First-principles data

With PBEsol ΔSCF on r2SCAN+rVV10 geometries, we obtain for a surface O atom (bonded to 3 In, and to Al of the adsorbate; 0.4 Å below the adsorbate-free surface's top heavy atom) beside the adsorbed product of the step O-H* + AlCl3 → O-AlCl2* + HCl on bixbyite-phase In<sub>2</sub>O<sub>3</sub>(111) after hydroxylation, with 3.4 OH/nm² in bridging positions (adsorbed at an areal density of 0.56/nm²) (remark: its lab check passed, but had no case like this; the product may have lower forms) an O 1s BE (vs. E<sub>vac</sub> of the adsorbate-free surface, one-point calibration to experiment) of 534.70 eV and an O 1s BE shift from the substrate signal of 0.65 eV. Calculations on the reaction Zr(MeCp)(CH3)* → Zr(MeCp)* + CH3* on Al-terminated D023-ZrAl3(110) with harmonic transition-state theory on optB88-vdW//rev-vdW-DF2 (remark: the same calculation in rev-vdW-DF2 missed its lab check on barriers) yield a log10 of the forward rate coefficient in s⁻¹ at 200 °C of 8.6, a log10 of the forward rate coefficient in s⁻¹ at 300 °C of 9.5, a log10 of the forward rate coefficient in s⁻¹ at 400 °C of 10.2 and a log10 of the backward rate constant in site⁻¹ s⁻¹ at 300 °C and unit coverages of 6.9. Calculations on the etch step ClF3(g) → ClF2 (on 1 S and 1 Zn) + F (on 1 Zn) (ClF3 breaking its Cl-F bond) on bare zinc-blende ZnS(110) (1.22 nm² cell) with HSE06-D3(BJ)//r2SCAN+rVV10 (remark: not checked against measurements; a barrierless path may exist) yield an activation barrier relative to the adsorbed state of 0.19 eV, an E<sub>TS</sub> − E<sub>separated</sub> reactants of -0.71 eV and a backward reaction barrier of 0.57 eV. Calculations on Li on the Mg site complexed with Li on the Mg site in magnesia (MgO) [Fm-3m, no. 225] (ground-state configuration in each charge state) with r²SCAN (remark: the pair may not be bound; not checked against measurements) yield a lowest of the three principal elastic dipole components, charge -2, Fermi level pinned to the VBM (positive = lattice dilation) of 1.9 eV, an intermediate principal double-force moment of the defect (elastic dipole, positive = expansive), charge -2, Fermi level at the top of the valence band of 2.2 eV and a highest elastic dipole principal value for the defect with charge -2, Fermi level at the top of the valence band (expansion positive) of 2.2 eV. Calculations on the gas-phase ligand exchange TiHF3 + AlH3 → TiH2F2 + AlH2F with PW6B95-D3(BJ)//ωB97X-D3(BJ) (remark: not checked against measurements) yield an enthalpy change of the reaction at 298 K of 29.0 kJ mol⁻¹. With binary-encounter-Bethe (BEB) theory on G0W0 levels//ωB97X-D3(BJ), we obtain for gaseous Hacac (name: acetylacetone (enol)) (remark: this method missed its lab check) a peak electron-impact total ionization cross section (TICS) of 15.7 Å². With GGA-PBEsol, we obtain for a single Nb adatom on bare RuAl(110) (unreacted with the surface) (remark: the same calculation in r2SCAN+rVV10 missed its lab check; the program warned about an electronic state) a single-atom adsorption strength relative to the gas-phase atom (higher = more strongly bound) of 7.25 eV. With HSE06, we obtain for a Si vacancy near the interface between SiO<sub>2</sub> and relaxed Si<sub>0.25</sub>Ge<sub>0.75</sub>(001) (1.0 Å into the Si0.25Ge0.75 from interface 1, at a site bonded to 1 Ge + 1 O + 2 Si, Fermi level at the VBM of Si0.25Ge0.75, against Si) (remark: one site in one model; includes a wider rearrangement of the stack; not converged with the cell's size; not checked against measurements) an E^f (q = -2) of 3.39 eV. Calculations on an isolated Hf adatom on Nb(110) with r2SCAN+rVV10 yield a nearest-neighbour distance to Nb at the saddle point for the most facile hop of 2.60 angstrom, a h<sub>TS</sub> of the easiest hop (zero at the clean surface's outermost atom) of 1.99 angstrom, a Bader charge at the saddle point of the lowest-barrier hop of 0.28 e and a Hirshfeld spin moment (absolute value) of the diffusing adatom at the top of the lowest hopping barrier of 0.00 μB. Calculations on a pair of neighbouring P_Se substitutional defects in the same plane of a free-standing 2H-WSe<sub>2</sub> monolayer with r2SCAN+rVV10 yield a favored charge state with the Fermi energy at the gap centre of -1 e. With ωB97M-V//ωB97X-D3(BJ), we obtain for an intermediate in the gas-phase ligand metathesis NbI<sub>5</sub> + Al(CH<sub>3</sub>)<sub>2</sub>Cl → NbClI<sub>4</sub> + Al(CH<sub>3</sub>)<sub>2</sub>I (singlet spin state, old bonds retained alongside the new) (remark: not checked against measurements) an enthalpy minus the summed enthalpies of the isolated reactants, all at 298 K of -80.5 kJ mol⁻¹. With rev-vdW-DF2, we obtain for the band of the symmetric Si-C stretch of CH3 bonded to Si (mixed with the symmetric Si-O stretch of O bonded to two Si; one mode per cell) at the reacting site before the step O-SiMe3* + Si2Cl6 → O-Si(SiCl3)Cl2* + SiMe3Cl (earlier: SiMe3(NMe2) binds at O-H and loses NMe2 as HNMe2; SiCl3 = trichlorosilyl) on α-cristobalite SiO2(101) with 4.9 single silanols per nm² (1.6 nm² cell) an average bond length for the stretching mode of 1.871 angstrom. Calculations on Si substituting for Hf near the a-HfO<sub>2</sub>/a-InGaZnO<sub>4</sub> interface (2.6 Å into the a-HfO<sub>2</sub> from interface 1) with HISS (remark: one site in one model; a metastable level in HSE06; includes a wider rearrangement of the stack; involves a charge at which the stack's own anions bond to each other; the same calculation in HSE06 missed its lab check) yield a thermodynamic charge-state transition energy (+2/+1) measured from the valence band top of amorphous InGaZnO<sub>4</sub> of 3.16 eV. Calculations on one O2 molecule on free-standing graphene with a divacancy (dissociatively chemisorbed) with r2SCAN+rVV10 (remark: bonds of the sheet break open; one such state, which may not be the lowest) yield a net spin moment of 0.00 μB. With r2SCAN on HSE06 geometries, we obtain for Si on Hf's site next to interstitial O in HfZrO4 [Pc] (polar orthorhombic phase, Hf and Zr in alternate (001) planes, charge +1, spin 1/2, about C1 symmetry, nucleus: O with 1 Si at 1.80 Å, 2 Zr at 2.12 to 2.79 Å and 1 Hf at 2.31 Å, 2.49 Å from the atom with the most spin) (remark: this charge is never the stable one) a ¹⁷O quadrupole coupling constant of -3.04 MHz and a Voronoi atomic spin population ρ of 0.021 electrons. Calculations on As on the O site in zincite (zinc(II) oxide) (N↑ − N↓ equivalent to 2 μB at q = +1 and 1 μB at q = 0) with r²SCAN (remark: such values missed their lab check) yield a relaxation energy in charge state +1, from the equilibrium geometry of charge state 0 of 0.48 eV, a mean number of phonons emitted (Huang–Rhys factor) on relaxing in charge state +1 from the charge 0 geometry of 17, an effective phonon energy at charge +1, +1/0 configuration coordinate of 20 meV, a relaxation energy in charge state 0, from the equilibrium geometry of charge state +1 of 0.53 eV, a mean number of phonons emitted (Huang–Rhys factor) on relaxing in charge state 0 from the charge +1 geometry of 18 and an effective phonon energy at charge 0, +1/0 configuration coordinate of 22 meV. With HSE06 on r2SCAN geometries, we obtain for a Zn atom (bonded to 4 O; 2.46 Å from the defect) at interstitial H (charge -1; as a hydroxyl; nearest metals Zn at 2.4 Å, Zn at 2.5 Å, Zn at 2.6 Å, Zn at 2.7 Å and In at 2.8 Å) in amorphous In-Ga-Zn oxide (In:Ga:Zn = 1:1:2) (remark: such values missed their lab check; a learned potential made the glass; it may ionize in a larger cell; metals trap two of the electrons, and in HSE06 such forms are almost never as stable as charge +1) a C_Q (e²qQ/h) of ⁶⁷Zn of -26.6 MHz. Calculations on an In atom (with a share of the trapped electrons; neighbours O at 2.10, 2.17 and 2.28 Å; nearest metal Ga at 2.66 Å; 1.72 Å from the defect) at an O vacancy with one H 3.6 Å away (charge -1; as H on metal; the missing O was bonded to 1 In, 2 Ga and 1 Zn; the metals nearest to the vacant site are Ga at 1.3 Å, In at 1.7 Å, Zn at 2.7 Å, Ga at 3.1 Å and Zn at 3.3 Å) in amorphous indium gallium zinc oxide with an atomic ratio of In:Ga:Zn = 2:1:3 with LAK ΔSCF on r2SCAN geometries (remark: not checked against measurements; a learned potential made the glass; metals trap two of the electrons, and in HSE06 such forms are almost never as stable as charge +1; without the cell's charged background, about 0.2 eV higher per unit of positive charge) yield an In 3d core-level shift (CLS) from the mean In binding energy in the pristine film of -0.12 eV. With r2SCAN with HSE06 band edges, we obtain for Mn on the Zn site in zinc-blende ZnSe [F-43m, no. 216] (remark: a further charge may be stable; this method missed its lab check) an only stable charge state of 0.00 e. With ωB97M-V//ωB97X-D3(BJ) (ωB97X-V for some structures), we obtain for the product-side complex on the gas-phase ligand-exchange pathway from WOF<sub>4</sub> + In(CH<sub>3</sub>)<sub>3</sub> to WO(CH<sub>3</sub>)F<sub>3</sub> + In(CH<sub>3</sub>)<sub>2</sub>F (spin-zero state) (remark: not checked against measurements) an enthalpy minus the summed enthalpies of the isolated reactants, all at 298 K of -125.9 kJ mol⁻¹. Calculations on the reaction MoO2Br* → MoOBr* + O* on Mo/Si-terminated tetragonal MoSi2(110) with RPBE//rev-vdW-DF2 (remark: this method puts whole depositions too far uphill) yield a reaction energy with each species adsorbed separately of -0.19 eV. With LAK on r2SCAN geometries, we obtain for a Ga atom (bonded to 4 O; 3.67 Å from the defect) at an O vacancy with one H 3.8 Å away (charge -1; as H on metal; the missing O was bonded to 3 Ga; the metals nearest to the vacant site are Ga at 1.4 Å, In at 2.1 Å, Zn at 2.4 Å, Ga at 3.3 Å and Ga at 3.4 Å) in amorphous In-Ga-Zn oxide (In:Ga:Zn = 1:3:2) (remark: such values missed their lab check; a learned potential made the glass; metals trap two of the electrons, and in HSE06 such forms are almost never as stable as charge +1) a nuclear quadrupole coupling constant C_Q of ⁷¹Ga of -17.3 MHz. With PBEsol on HSE06 geometries, we obtain for C on Al's site next to Ge on Al's site in alpha-Al2O3 [R-3c] (charge -1, spin 1/2, about C3 symmetry, nucleus: Al with 6 O at 1.84 to 2.00 Å, 4.4 Å from the atom with the most spin, mean of 3 alike) (remark: this charge is never the stable one; the isotropic part lacks core polarization) a ²⁷Al Fermi contact coupling A<sub>iso</sub> of 9.56 MHz and a ²⁷Al anisotropic hyperfine constant b (A∥ = a + 2b) of 0.61 MHz. Calculations on an ordered monolayer of the thiol C6H6S (R-SH → RS* + ½ H2, R = phenyl) on bare Ti(0001) substrate with optB88-vdW on rev-vdW-DF2 geometries (remark: not checked against measurements; r2SCAN+rVV10's magnetism here may be an artefact; a small difference, which magnifies errors; at one density or more, a ring has leant over, and binds through its carbons; at one density or more, without spin, though the layer may be magnetic; at one density or more, a packing with broken molecules is lower, so the layer may not last) yield a reaction energy ΔE<sub>r</sub> per molecule inserted into the monolayer (from 3.85 to 4.49 molecules/nm², negative if downhill) of -1.2 eV.